HfPd14Ag (space group P4/mmm, #123), neutral palladium monovacancy (site 2 of 5), 32-atom cell by AM05 -> near-Fermi-level density of states (DOS, window half-width ≈ 0.4 eV) 1.130 states/eV per atom
TiNbCo5Al (space group P4/mmm, #123), vanadium incorporated on the titanium sublattice, 1 in 4 by PBEsol -> near-Fermi-level density of states (DOS, window half-width ≈ 0.4 eV) 0.640 states/eV per atom, spin polarisation in the vicinity of the Fermi level -12.74 %, net μ_spin per cell 2.064 Bohr magnetons, max. atomic spin moment ms 0.347 Bohr magnetons
Ta4CuTe4Se4 (space group I-4m2), Ru substituting for Ta, 1 in 8 by r²SCAN -> near-Fermi-level density of states (DOS, window half-width ≈ 0.4 eV) 0.493 states/eV per atom
TaCo2Ni (space group P4/mmm, #123) by r2SCAN+rVV10 -> near-Fermi-level density of states (DOS, window half-width ≈ 0.4 eV) 0.366 states/eV per atom, spin polarisation in the vicinity of the Fermi level -67.32 %, max. atomic spin moment ms 0.622 Bohr magnetons
Ni2Si3 (space group P6_3/mmc, #194), cobalt incorporated on the nickel sublattice, 1 in 12 by vdW-DF2 -> near-Fermi-level density of states (DOS, window half-width ≈ 0.4 eV) 0.288 states/eV per atom
Sc5Sb3S (space group P6_3/mcm, #193), indium incorporated on the scandium sublattice (8-fold site), 10% In by r2SCAN+SOC -> near-Fermi-level density of states (DOS, window half-width ≈ 0.4 eV) 0.665 states/eV per atom
TiCu2 (space group Fd-3m, #227), scandium incorporated on the titanium sublattice, 1 in 8 by PBEsol -> near-Fermi-level density of states (DOS, window half-width ≈ 0.4 eV) 1.125 states/eV per atom, spin polarisation in the vicinity of the Fermi level 31.22 %, net μ_spin per cell 11.27 Bohr magnetons, max. atomic spin moment ms 1.199 Bohr magnetons
MgTi3C (space group Pm-3m, #221), copper incorporated on the magnesium sublattice, 1 in 7 by HSE06 -> near-Fermi-level density of states (DOS, window half-width ≈ 0.4 eV) 0.414 states/eV per atom
Sc3GeS2 (space group P-3m1, #164), cobalt incorporated on the germanium sublattice, 1 in 4 by HSE06 -> near-Fermi-level density of states (DOS, window half-width ≈ 0.4 eV) 0.360 states/eV per atom
Ca5Ag2Al (space group Fmmm, #69) by vdW-DF-cx -> near-Fermi-level density of states (DOS, window half-width ≈ 0.4 eV) 0.686 states/eV per atom
CaCr2B6 (space group Immm) by HISS -> near-Fermi-level density of states (DOS, window half-width ≈ 0.4 eV) 0.286 states/eV per atom
La2PTe (space group Pmmn, #59) by r²SCAN -> near-Fermi-level density of states (DOS, window half-width ≈ 0.4 eV) 0.396 states/eV per atom, Voigt–Reuss–Hill shear modulus 36.45 GPa, E_Hill 92.08 GPa, polycrystalline Poisson's ratio ν (Hill average) 0.263, longitudinal wave velocity of the polycrystalline aggregate 4.407 km s⁻¹, polycrystalline shear wave velocity 2.498 km s⁻¹